{"compound": "dry ice (CO2)", "method": "r²SCAN+D3(BJ)", "directionally averaged hole effective mass (harmonic mean) [m_e]": 4.274, "polycrystalline shear modulus in the Voigt-Reuss-Hill approximation [GPa]": 6.59, "E_VRH [GPa]": 16.94, "C11 [GPa]": 21.02, "C12 [GPa]": 9.13, "expt.": "Young's modulus = 13.12 GPa (solid, 80 K)"}
{"compound": "ilmenite-type ZnSnO3", "space_group": "R-3", "method": "DFT-PBEsol", "directionally averaged hole effective mass (harmonic mean) [m_e]": 2.509}
{"compound": "Cl", "space_group": "Pbca", "method": "DFT (LDA)", "directionally averaged hole effective mass (harmonic mean) [m_e]": 1.383}
{"compound": "VHfO4", "space_group": "C2/m", "system": "(001) in-plane biaxial strain of +2.4%", "method": "DFT-r2SCAN", "remark": "doubtful", "directionally averaged hole effective mass (harmonic mean) [m_e]": 3.479}
{"compound": "YBi2S4Cl", "space_group": "C2/m", "system": "lattice fixed to that of Bi2InS4Cl", "method": "DFT-PBEsol", "directionally averaged hole effective mass (harmonic mean) [m_e]": 0.664, "polycrystalline shear modulus in the Voigt-Reuss-Hill approximation [GPa]": 33.52, "E_VRH [GPa]": 85.63, "Poisson's ratio (Hill)": 0.277, "aggregate compressional wave velocity VP [km/s]": 4.205}
{"compound": "TaLaSr2O6", "space_group": "C2/m", "system": "-3% (001) biaxial strain, out-of-plane dimension fixed", "method": "DFT-PBEsol", "directionally averaged hole effective mass (harmonic mean) [m_e]": 3.112, "strain-induced change in total energy [meV atom⁻¹]": 25.71, "average in-plane stress (σxx + σyy)/2 (tensile > 0) [GPa]": -9.374}
{"compound": "ordered Sn1.5GeSi0.5N4", "space_group": "R3m", "system": "ε = +1% along [1-100], all other strain components zero", "method": "DFT-r2SCAN", "directionally averaged hole effective mass (harmonic mean) [m_e]": 0.661, "strain-induced change in total energy [meV atom⁻¹]": 1.343, "uniaxial tensile stress (negative in compression) [GPa]": 4.257}
{"compound": "C2As2F12N2Te4", "space_group": "P2_1/c", "system": "P = 0.5 GPa", "method": "DFT (LDA)", "remark": "doubtful", "directionally averaged hole effective mass (harmonic mean) [m_e]": 4.093}
{"compound": "GeS2", "space_group": "P2_1/c", "system": "lattice fixed to that of SiS2", "method": "DFT-r2SCAN", "remark": "doubtful", "directionally averaged hole effective mass (harmonic mean) [m_e]": 1.336}
{"compound": "CTe2", "space_group": "Pnma", "method": "DFT-PBEsol", "directionally averaged hole effective mass (harmonic mean) [m_e]": 0.582}
{"compound": "RhTiLiGe", "space_group": "F-43m", "system": "lattice fixed to that of LiHfRhGe", "method": "TASK", "directionally averaged hole effective mass (harmonic mean) [m_e]": 0.719}
{"compound": "YScO4", "space_group": "Cm", "system": "-0.5% biaxial strain in the (001) plane", "method": "DFT-r2SCAN", "remark": "doubtful", "directionally averaged hole effective mass (harmonic mean) [m_e]": 1.995}
{"compound": "CHCl3", "space_group": "P6_3", "system": "P = 8 GPa", "method": "TASK", "remark": "doubtful", "directionally averaged hole effective mass (harmonic mean) [m_e]": 2.646}
{"compound": "BiAgNa2S4", "space_group": "P-42c", "system": "P-4 ordering, 67% unlike pairs", "method": "DFT-r2SCAN", "remark": "doubtful: the gap is so narrow that the bands may be inverted", "directionally averaged hole effective mass (harmonic mean) [m_e]": 2.166}
{"compound": "C7H5N", "space_group": "Pc", "method": "r²SCAN+D3(BJ)-ATM", "remark": "doubtful", "directionally averaged hole effective mass (harmonic mean) [m_e]": 6.218}
{"compound": "SrO2", "space_group": "C2/c", "system": "+1.5% shear strain between [010] and [001]", "method": "DFT-HSE06", "remark": "doubtful: the differences between the cells may be largely numerical noise or rounding", "directionally averaged hole effective mass (harmonic mean) [m_e]": 1.608}
{"compound": "Mg3SSe2", "space_group": "P3m1", "method": "DFT-PBEsol", "directionally averaged hole effective mass (harmonic mean) [m_e]": 0.702}
{"compound": "Sc2Ba2O5", "space_group": "P4/mmm", "method": "DFT-r2SCAN", "remark": "doubtful", "directionally averaged hole effective mass (harmonic mean) [m_e]": 1.215}
{"compound": "LuGaH4F2", "space_group": "I4/mmm", "method": "DFT-PBEsol", "remark": "doubtful", "directionally averaged hole effective mass (harmonic mean) [m_e]": 0.474}
{"compound": "Bi4As2Te3", "space_group": "P-3m1", "method": "mTASK", "directionally averaged hole effective mass (harmonic mean) [m_e]": 0.124}
{"compound": "ordered GaSe0.75S0.25", "space_group": "P6_3mc", "system": "uniaxial [1-100] strain of +1.2%", "method": "rev-vdW-DF2", "directionally averaged hole effective mass (harmonic mean) [m_e]": 0.232, "strain-induced change in total energy [meV atom⁻¹]": 0.840, "uniaxial tensile stress (negative in compression) [GPa]": 1.010}
{"compound": "Nb6Ti7Li2O30", "space_group": "P3", "system": "ε = -4.5% along [1-100], all other strain components zero", "method": "DFT-HSE06", "remark": "doubtful", "directionally averaged hole effective mass (harmonic mean) [m_e]": 2.859}
{"compound": "HfGeN2O", "space_group": "Cc", "system": "(001) in-plane biaxial strain of -0.5%", "method": "DFT-PBEsol", "remark": "doubtful", "directionally averaged hole effective mass (harmonic mean) [m_e]": 2.924}
{"compound": "ordered Ge0.125Si0.875", "space_group": "Cm", "method": "DFT (LDA)", "directionally averaged hole effective mass (harmonic mean) [m_e]": 0.198}